Calculated properties

r2SCAN+rVV10 gives the reaction [C2H3O2]* + Ru(acac)2(CO)2 → [C2H3O2]Ru(acac)2(CO)* + CO (Ru(acac)2(CO)2 = bis(acetylacetonato)dicarbonylruthenium) at a full inhibitor layer of acetic acid (bound by AcOH + OH* → C2H3O2* + H2O; 3.4 per nm²) on amorphous SiO2 with 4.1 OH per 100 Å² of surface (1.45 nm² cell) (remark: not checked against measurements; an unconfirmed saddle; crowded by its periodic images; one patch of a glass that a learned potential made; the slab has a lower form) a surface reaction barrier starting from the adsorbed state of 2.41 eV. HSE06-D3(BJ)//r2SCAN+rVV10 with a CCSD(T) cluster correction gives the reaction GeCl4(g) → GeCl3* + Cl* (dissociative adsorption) at two bonded surface atoms (bare Si and bare Si) on otherwise H-saturated Si(110) (1.25 nm² cell) (remark: r2SCAN+rVV10 missed its lab check on barriers) a barrier height referenced to the adsorbed state of 0.23 eV, an apparent activation energy (TS relative to the separated reactants) of -0.23 eV, a reverse barrier of 2.83 eV and an overall barrier height, largest energy difference between any state and a later, higher one of 0.23 eV.